Simulation summary

At the r²SCAN level, the (001) surface of barium palladium oxide (Ba₂PdO₃) (space group Immm, No. 71) (top layer O, then Ba) shows an outward relaxation of surface O atoms relative to the slab center of -0.02 angstrom.
At the r²SCAN level, the (110) surface of calcium titanium oxide (CaTi₅O₁₁) (space group Pnma, No. 62) (top layer O, then half a layer of Ti, 3 O, Ti, O, CaO₂, Ti, half a layer of Ti, O, 2 O, Ti and O) shows an outward relaxation of surface O atoms relative to the slab center of -0.10 angstrom.